Simulation summary

reaction Rh(Me-amd)(CO)2* → Rh(CO)2* + Me-amd* on Rh(111) precovered with 15.9 Zn per nm², 1.57 nm² cell, Me-amd: N,N'-dimethylacetamidinate by RPBE//rev-vdW-DF2 (remark: the saddle is mainly another motion than the bond's breaking; the reactant is unbound in this method, so this means little) -> intrinsic activation energy of the surface step, from the adsorbed reactant 0.19 eV
elementary step AlBr2* → AlBr* + Br* on D0₂₃-type ZrAl3(110) with Al termination by rev-vdW-DF2 (remark: this method missed its lab check) -> intrinsic activation energy of the surface step, from the adsorbed reactant 0.23 eV
the reaction HCHO* → CH2* + O* on Ir(111) precovered with 7.8 Cl per nm², 1.03 nm² cell by RPBE//rev-vdW-DF2 (remark: the layer rearranges into a higher form than its reference, and a lower one may exist; an adsorbed state may be short-lived; the barrier may be too high, as the path starts above the reactants' lowest state; the search may have missed a lower arrangement of the layer; a lower path, on which other bonds change too, may exist; the reactant is unbound in this method, so this means little) -> intrinsic activation energy of the surface step, from the adsorbed reactant 2.47 eV
SiH3CH3* → CH3* + SiH3* on the Co/Si-terminated CoSi(100) surface with 20.5 preadsorbed Co atoms/nm², 1.17 nm² surface supercell by optB88-vdW//rev-vdW-DF2 (remark: the same calculation in rev-vdW-DF2 missed its lab check on clean surfaces' barriers; a pose with a barely broken bond is lower; an adsorbed state may be short-lived; it may split as it lands; the path may rise further; only an estimate, as no saddle converged; further bonds break past the saddle) -> intrinsic activation energy of the surface step, from the adsorbed reactant 0.29 eV
Co(acac)* → Co* + acac* on the Co/Si-terminated CoSi2(110) surface, acac: acetylacetonate by r2SCAN+rVV10//rev-vdW-DF2 (remark: the same calculation in rev-vdW-DF2 missed its lab check; the barrier may be too low, as DFT didn't follow the whole path) -> intrinsic activation energy of the surface step, from the adsorbed reactant 0.72 eV
the reaction CH3CH(CH3)OH* → CH3CH(CH2)OH* + H* on Mo(110) precovered with 1.7 C6H6 per nm², 1.75 nm² cell by optB88-vdW//rev-vdW-DF2 (remark: the same calculation in rev-vdW-DF2 missed its lab check on clean surfaces' barriers) -> intrinsic activation energy of the surface step, from the adsorbed reactant 1.01 eV
the reaction chd* → cyclo[CH2CHCHCHCHCH]* + H* on Ru(0001) precovered with 5.9 Cl per nm², 1.02 nm² cell, chd: 1,3-cyclohexadiene by r2SCAN+rVV10//rev-vdW-DF2 (remark: the same calculation in rev-vdW-DF2 missed its lab check on clean surfaces' barriers) -> intrinsic activation energy of the surface step, from the adsorbed reactant 0.19 eV, reverse reaction barrier with respect to separately adsorbed products 0.60 eV, transition-state energy relative to that on the clean surface, both referenced to the gas phase 1.61 eV
surface step CpAlCl2(a) → AlCl2(a) + Cp(a) on a CoAl(110) slab terminated by both Al and Co by rev-vdW-DF2 (remark: this method missed its lab check; an adsorbate's ring lies on the surface, and has nearly left its metal) -> intrinsic activation energy of the surface step, from the adsorbed reactant 0.64 eV
fragmentation of adsorbed Si3H8 into adsorbed SiH3SiH2SiH2 and one hydrogen adatom on the Si-terminated (112) face of tetragonal WSi2 with silicon predeposited at an areal density of 9.6 atoms/nm², 1.24 nm² surface supercell by RPBE//rev-vdW-DF2 (remark: the reactant is unbound in this method, so this means little) -> intrinsic activation energy of the surface step, from the adsorbed reactant 0.47 eV
the reaction Mo((CH3)3CN)2(N(CH3)2)2* → Mo((CH3)3CN)2(CH3NCH2)(N(CH3)2)* + H* on Si-terminated tetragonal MoSi2(112) precovered with 19.4 Mo per nm², 1.65 nm² cell by r2SCAN+rVV10//rev-vdW-DF2 (remark: the same calculation in rev-vdW-DF2 missed its lab check on clean surfaces' barriers; an adsorbed state may be short-lived; only an estimate, as no saddle converged) -> intrinsic activation energy of the surface step, from the adsorbed reactant 0.27 eV
reaction Ni(CH2CHCH2)(Cp)* → Ni(CH2CHCH2)* + (Cp)* on Ni/Si-terminated NiSi(111) precovered with 5.2 Cl per nm², 1.16 nm² surface supercell by optB88-vdW//rev-vdW-DF2 (remark: the same calculation in rev-vdW-DF2 missed its lab check on clean surfaces' barriers; the saddle has no imaginary mode on a rigid slab; the layer rearranges into a higher form than its reference, and a lower one may exist; the search may have missed a lower arrangement of the layer; DFT didn't follow the whole path) -> intrinsic activation energy of the surface step, from the adsorbed reactant 0.76 eV, apparent activation energy relative to the gas-phase reactant -0.11 eV
reaction ScCp3* → ScCp2* + (Cp)* on Al/Sc-terminated Al3Sc(111) precovered with 2.5 CH3CH(CH2)CH3 per nm², 2.03 nm² surface supercell by RPBE//rev-vdW-DF2 (remark: the barrier may be too high, as the path starts above the reactants' lowest state; only an estimate, as no saddle converged; the reactant is unbound in this method, so this means little) -> intrinsic activation energy of the surface step, from the adsorbed reactant 1.30 eV
reaction Pt(CH3)2(CO)2* → Pt(CH2)(CH3)(CO)2* + H* on Si-terminated PtSi(011) (axes b < a < c) precovered with 3.8 CH3 per nm², 1.58 nm² surface supercell by r2SCAN+rVV10//rev-vdW-DF2 (remark: the same calculation in rev-vdW-DF2 missed its lab check on clean surfaces' barriers) -> intrinsic activation energy of the surface step, from the adsorbed reactant 1.35 eV, apparent activation energy relative to the gas-phase reactant -0.19 eV, transition-state energy relative to that on the clean surface, both referenced to the gas phase 0.85 eV
the reaction Hf(MeCp)2* → Hf(MeCp)* + (MeCp)* on Hf/N-terminated HfN(100) by rev-vdW-DF2 (remark: this method missed its lab check; only an estimate, as no saddle converged) -> intrinsic activation energy of the surface step, from the adsorbed reactant 0.75 eV
the reaction Al(Me-amd)(C2H5)* → Al(C2H5)* + Me-amd* on Al/Ru-terminated RuAl(110), Me-amd: N,N'-dimethylacetamidinate by rev-vdW-DF2 (remark: this method missed its lab check) -> intrinsic activation energy of the surface step, from the adsorbed reactant 0.32 eV
elementary step CHCHCHCHCO* + * → CCHCHCHCO* + H* on Pt(111) by rev-vdW-DF2 (remark: this method missed its lab check) -> intrinsic activation energy of the surface step, from the adsorbed reactant 0.58 eV
scission of surface-bound CH2C into surface-bound CH2 and a carbon adatom on the Si/Ti termination of Ti5Si3(0001) by rev-vdW-DF2 (remark: this method missed its lab check; the program warned about an electronic state; an adsorbed atom has sunk below the surface) -> intrinsic activation energy of the surface step, from the adsorbed reactant 0.14 eV
reaction Ti(CH3CH(CH3)O)2* → Ti(CH3CH(CH3)O)* + CH3CH(CH3)O* on Si/Ti-terminated C54-TiSi2(131) (axes a < b < c) by r2SCAN+rVV10//rev-vdW-DF2 (remark: the same calculation in rev-vdW-DF2 missed its lab check) -> intrinsic activation energy of the surface step, from the adsorbed reactant 1.72 eV
the reaction NiCl2* → NiCl* + Cl* on Al/Ni-terminated NiAl(110) precovered with 7.5 Cl per nm², 0.94 nm² cell by r2SCAN+rVV10//rev-vdW-DF2 (remark: the same calculation in rev-vdW-DF2 missed its lab check on clean surfaces' barriers; an adsorbed state may be short-lived; the saddle has no imaginary mode on a rigid slab; the layer rearranges into a higher form than its reference, and a lower one may exist) -> intrinsic activation energy of the surface step, from the adsorbed reactant 0.44 eV
HCl* decomposition into Cl* and H* on the Si-terminated (110) surface of Mo3Si precovered with 8.9 C atoms per nm², 1.35 nm² surface supercell by r2SCAN+rVV10//rev-vdW-DF2 (remark: the same calculation in rev-vdW-DF2 missed its lab check on clean surfaces' barriers; the surface itself rearranges; may include a further rebuilding of the surface) -> intrinsic activation energy of the surface step, from the adsorbed reactant 0.21 eV, reverse reaction barrier with respect to separately adsorbed products 2.04 eV
splitting of chemisorbed CH3CH2CH into adsorbed CH3CH2C and a hydrogen adatom on Al-terminated Ni2Al3(10-11) by optB88-vdW//rev-vdW-DF2 (remark: the same calculation in rev-vdW-DF2 missed its lab check) -> intrinsic activation energy of the surface step, from the adsorbed reactant 1.37 eV
the reaction IrCl(CO)3* → IrCl(CO)2* + CO* on Si-terminated IrSi(011) (axes b < a < c) precovered with 3.8 N(CH3)2 per nm², 1.57 nm² cell by optB88-vdW//rev-vdW-DF2 (remark: the same calculation in rev-vdW-DF2 missed its lab check on clean surfaces' barriers; it may split as it lands; the saddle has no imaginary mode on a rigid slab; the top lies below the separated reactants or products) -> intrinsic activation energy of the surface step, from the adsorbed reactant -0.01 eV
splitting of chemisorbed SiBrI into adsorbed SiBr and an iodine adatom on Si-terminated Mo5Si3(110) by optB88-vdW//rev-vdW-DF2 (remark: the same calculation in rev-vdW-DF2 missed its lab check) -> intrinsic activation energy of the surface step, from the adsorbed reactant 0.31 eV
reaction Ru(chd)(CO)3* → Ru(cyclo[CH2CHCHCHCHCH])(CO)3* + H* on Ru/Si-terminated CsCl-type RuSi(110), chd: 1,3-cyclohexadiene by rev-vdW-DF2 (remark: this method missed its lab check; the barrier may be too low, as DFT didn't follow the whole path; the barrier may be far too high, as the path may not begin at the reactant's lowest pose) -> intrinsic activation energy of the surface step, from the adsorbed reactant 2.10 eV
surface reaction HfF2(a) → HfF(a) + F(a) on the Si termination of HfSi(210) (unit cell axes b < c < a) by RPBE//rev-vdW-DF2 (remark: the barrier may be too low, as DFT didn't follow the whole path) -> intrinsic activation energy of the surface step, from the adsorbed reactant 1.42 eV
reaction Cu(hfac)(cod)* → Cu(cod)* + hfac* on Al-terminated θ-CuAl2(001) precovered with 15.9 Al per nm², 1.83 nm² cell, cod: 1,5-cyclooctadiene, hfac: hexafluoroacetylacetonate by rev-vdW-DF2 (remark: this method missed its lab check on clean surfaces' barriers; the surface itself rearranges; the saddle has no imaginary mode on a rigid slab) -> intrinsic activation energy of the surface step, from the adsorbed reactant 0.18 eV
reaction TaHCp2(NH)* → TaCp2(NH)* + H* on N-terminated ε-TaN(10-11) by rev-vdW-DF2 (remark: this method missed its lab check) -> intrinsic activation energy of the surface step, from the adsorbed reactant 0.14 eV